At the PBEsol level, Mo3Te (Fm-3m, no. 225) (remark: doubtful) shows a mean carrier speed at the Fermi energy of 2.712 10⁵ m/s.

At the PET-OMAD-S (machine-learned potential) level, Sn8SiC (Imm2, no. 44) shows a Debye temperature ΘD from the average sound velocity of 186.5 K.